DFT results

Calculations on orthorhombic Zn₃PtNi₄ (space group Pmma, no. 51) with DFT-r2SCAN yield a principal EFG component V_zz at the Pt site of 3.78 ×10²¹ V/m² and a η of the EFG at Pt of 0.41.
With DFT-r2SCAN, we obtain for Ca5Au2Bi (space group I4/mcm) a principal EFG component V_zz at the Au site of -10.4 ×10²¹ V/m², a η of the EFG at Au of 0.13, a size of the Au NMR quadrupolar coupling C_Q of 137 MHz, a highest NQR transition frequency for Au of 68.8 MHz and a principal EFG component V_zz at the Bi site of 0.84 ×10²¹ V/m².
Calculations on orthorhombic AuLa₄GeN (space group Cmcm, no. 63) with DFT-r2SCAN yield a principal EFG component V_zz at the Au site of 58.4 ×10²¹ V/m², a η of the EFG at Au of 0.04, a size of the Au NMR quadrupolar coupling C_Q of 772 MHz and a highest NQR transition frequency for Au of 386 MHz.
Calculations on orthorhombic AuFr₂As (space group Cmcm, no. 63) with r²SCAN+rVV10 yield a principal EFG component V_zz at the Au site of -54.1 ×10²¹ V/m², a η of the EFG at Au of 0.11, a size of the Au NMR quadrupolar coupling C_Q of 716 MHz and a highest NQR transition frequency for Au of 359 MHz.
With DFT-r2SCAN, we obtain for tetragonal Ga₄AuSc₅ (space group P4/mmm, no. 123) a principal EFG component V_zz at the Au site of -0.71 ×10²¹ V/m², a η of the EFG at Au of 0.00, a size of the Au NMR quadrupolar coupling C_Q of 9.43 MHz and a highest NQR transition frequency for Au of 4.71 MHz.
With DFT-r2SCAN, we obtain for tetragonal AuCuIr (space group P4/nmm, no. 129) a principal EFG component V_zz at the Ir site of -3.74 ×10²¹ V/m², a η of the EFG at Ir of 0.00, a size of the Ir NMR quadrupolar coupling C_Q of 73.9 MHz and a highest NQR transition frequency for Ir of 36.9 MHz.
With DFT-r2SCAN, we obtain for SmIr4B4 (space group P42/n) a principal EFG component V_zz at the Ir site of -11.2 ×10²¹ V/m², a η of the EFG at Ir of 0.99, a size of the Ir NMR quadrupolar coupling C_Q of 221 MHz and a highest NQR transition frequency for Ir of 127 MHz.
With DFT-r2SCAN, we obtain for Ca8IrGa2 (space group C2/m) a principal EFG component V_zz at the Ir site of 6.94 ×10²¹ V/m², a η of the EFG at Ir of 0.17, a size of the Ir NMR quadrupolar coupling C_Q of 137 MHz and a highest NQR transition frequency for Ir of 68.8 MHz.
Calculations on monoclinic SnBa₈Ge₂ (space group C2/m, no. 12) with DFT-r2SCAN yield a principal EFG component V_zz at the Sn site of 6.62 ×10²¹ V/m², a η of the EFG at Sn of 0.03, a principal EFG component V_zz at the Ge site of 1.71 ×10²¹ V/m², a η of the EFG at Ge of 0.52, a size of the Ge NMR quadrupolar coupling C_Q of 8.10 MHz and a highest NQR transition frequency for Ge of 1.32 MHz.
With r²SCAN+rVV10, we obtain for monoclinic IrInCl₆ (space group C2, no. 5) a principal EFG component V_zz at the Ir site of -1.03 ×10²¹ V/m² and a η of the EFG at Ir of 0.27.
Calculations on rhombohedral AuPt₈Ca₃ (space group R3m, no. 160) with DFT-r2SCAN yield a principal EFG component V_zz at the Au site of -1.18 ×10²¹ V/m², a η of the EFG at Au of 0.00, a size of the Au NMR quadrupolar coupling C_Q of 15.6 MHz and a highest NQR transition frequency for Au of 7.78 MHz.
Calculations on La4OsBr4 (space group C2/c) with r²SCAN+rVV10 yield a principal EFG component V_zz at the Os site of 11.2 ×10²¹ V/m², a η of the EFG at Os of 0.19, a size of the Os NMR quadrupolar coupling C_Q of 232 MHz and a highest NQR transition frequency for Os of 117 MHz.
With DFT-r2SCAN, we obtain for monoclinic CrHgPoO₆ (space group C2/c, no. 15) a principal EFG component V_zz at the Hg site of -65.8 ×10²¹ V/m², a η of the EFG at Hg of 0.25, a size of the Hg NMR quadrupolar coupling C_Q of 616 MHz, a highest NQR transition frequency for Hg of 311 MHz and a η of the EFG at Cr of 0.14.
Calculations on monoclinic Au₂NaSb₂ (space group C2/m, no. 12) with r²SCAN+rVV10 yield a principal EFG component V_zz at the Au site of 25.0 ×10²¹ V/m² and a η of the EFG at Au of 0.76.
Calculations on triclinic IrMnCuO₆ (space group P1̄, no. 2) with r²SCAN+U yield a principal EFG component V_zz at the Ir site of 9.61 ×10²¹ V/m² and a η of the EFG at Ir of 0.53.
Calculations on Y3AgAu2 (space group P4/mmm) with DFT-r2SCAN yield a principal EFG component V_zz at the Au site of -1.87 ×10²¹ V/m², a η of the EFG at Au of 0.00, a size of the Au NMR quadrupolar coupling C_Q of 24.8 MHz and a highest NQR transition frequency for Au of 12.4 MHz.
With r²SCAN+rVV10, we obtain for tetragonal OsKP (space group P4/nmm, no. 129) a principal EFG component V_zz at the Os site of 24.8 ×10²¹ V/m² and a η of the EFG at Os of 0.00.
With DFT-r2SCAN, we obtain for TaNbIrPt (space group Pmmm) a principal EFG component V_zz at the Ir site of -7.22 ×10²¹ V/m², a η of the EFG at Ir of 0.01, a size of the Ir NMR quadrupolar coupling C_Q of 142 MHz and a highest NQR transition frequency for Ir of 71.2 MHz.
Calculations on orthorhombic In₂AuPt₂ (space group Immm, no. 71) with DFT-r2SCAN yield a principal EFG component V_zz at the Pt site of -19.2 ×10²¹ V/m², a η of the EFG at Pt of 0.87, a principal EFG component V_zz at the Au site of 27.0 ×10²¹ V/m², a η of the EFG at Au of 0.22, a size of the Au NMR quadrupolar coupling C_Q of 358 MHz and a highest NQR transition frequency for Au of 180 MHz.
Calculations on rhombohedral HgPbF₆ (space group R3̄, no. 148) with DFT-r2SCAN yield a principal EFG component V_zz at the Hg site of -6.08 ×10²¹ V/m², a η of the EFG at Hg of 0.00, a size of the Hg NMR quadrupolar coupling C_Q of 56.9 MHz and a highest NQR transition frequency for Hg of 28.4 MHz.
With DFT-r2SCAN, we obtain for tetragonal Pt₅IrNi₄ (space group P4/mmm, no. 123) a principal EFG component V_zz at the Ir site of 1.53 ×10²¹ V/m², a η of the EFG at Ir of 0.00, a size of the Ir NMR quadrupolar coupling C_Q of 30.2 MHz and a highest NQR transition frequency for Ir of 15.1 MHz.
With DFT-r2SCAN, we obtain for monoclinic AuTi₃C (space group P2₁/m, no. 11) a principal EFG component V_zz at the Au site of -19.3 ×10²¹ V/m², a η of the EFG at Au of 0.52, a size of the Au NMR quadrupolar coupling C_Q of 255 MHz and a highest NQR transition frequency for Au of 133 MHz.
With DFT-r2SCAN, we obtain for triclinic PdHgNa₂F₆ (space group P1, no. 1) a principal EFG component V_zz at the Hg site of -34.4 ×10²¹ V/m², a η of the EFG at Hg of 0.08, a size of the Hg NMR quadrupolar coupling C_Q of 322 MHz and a highest NQR transition frequency for Hg of 161 MHz.
Calculations on RbAuCl4 (space group C2/c) with r²SCAN+rVV10 yield a principal EFG component V_zz at the Au site of 3.53 ×10²¹ V/m² and a η of the EFG at Au of 0.57.